Within DFT-r2SCAN, MnPtO4 (space group #109) is found to have a ΔEf of -1.30 eV atom⁻¹.

The (301) surface of BaSnSb2 (space group Pnma) was studied in r²SCAN+rVV10, where its surface energy σ equals 0.44 J/m².

Within r²SCAN, from the optical spectrum, Ta2NiB2 (space group Immm) is found to have an intraband plasma energy ħω_p of 4.59 eV.

Rh3Se8 (space group R-3) was studied in isotropic Eliashberg theory in r²SCAN, where its isotropic Eliashberg Tc equals 0.0 K.

Within DFT-HSE06, InGeSe3 (space group #162) is found to have a total magnetic moment per atom of 0.00 Bohr magnetons per atom.

ScGa(BO3)2 (space group R-3) was studied in DFT-r2SCAN, where its static relative permittivity equals 11.7.

AgCd2InS4 (space group #121) was studied in PBEsol, with HSE06's band energies, where its μ(m*_DOS/m0)^(3/2) for electrons equals 37 cm² V⁻¹ s⁻¹ and its electron mobility along the c axis of a tetragonal, trigonal or hexagonal crystal equals 540 cm² V⁻¹ s⁻¹.

K4RuO5 (space group #5) was studied in DFT-r2SCAN, where its bulk elastic modulus equals 31 GPa.

Ca2FePtO6 (space group P21/c) was studied in Boltzmann equation in r²SCAN+U, where its relative contribution of phonon coherences to the lattice thermal conductivity at 300 K (BTE, r2SCAN+U) equals 8.70 % and its r2SCAN+U average phonon linewidth-to-frequency ratio at 300 K equals 2.2 %.

Within strained cells' stresses (r²SCAN+rVV10), In2Te2S (space group #9) (temperature: 600, bands: hse06, carriers: holes, doping: 19) is found to have an input longitudinal modulus for the AMSET calculation of 39 GPa.

Ho2Pt5Si2 (space group P4/mmm) was studied in r²SCAN, from the optical spectrum, where its intraband plasma energy ħω_p equals 2.92 eV.

Sc3TaN4 (space group #194) (spin-orbit: if heavy) was studied in Ziman's formula (on r²SCAN's electron-phonon coupling, with PBEsol's spin-orbit correction), where its relative temperature coefficient of the electron-phonon resistivity, d(ln ρ)/dT, at 300 K equals 0.564 % per K.

Within DFT-r2SCAN, the SrPdAu4(0001) surface (space group #187) is found to have a surface energy σ of 1.08 J/m².

Within DFT-r2SCAN, MnCo5Al4 (space group R-3m) is found to have an atomic volume of 11.4 A^3/atom.

Within r²SCAN+rVV10, Zn5SeS4 (space group #82) is found to have a ΔEf of -0.94 eV atom⁻¹.

Nd2Mn3Sb4S12 (space group #2) (gap: HSE06, wavelength: 248, period: 100, width: 30, height: 200) was studied in Meep, on r²SCAN with the gap of HSE06, where its wire-grid polarizer extinction ratio at 248 nm equals 53.2 dB and its TM transmittance of the wire-grid polarizer at 248 nm equals 30 %.